acetic acid adsorbed on α-quartz SiO2(0001) with 9.7 F per nm², not dissociated, surface concentration 0.70E14 cm-2 | ωB97M-V//r2SCAN+rVV10 (remark: not checked against measurements) | adsorption energy (negative if bound) -0.44 eV